r2SCAN predicts that rhombohedral ordered Mg₀.₆Zn₀.₄O (R-3m, no. 166) has an electron band mass of 0.32 m_0.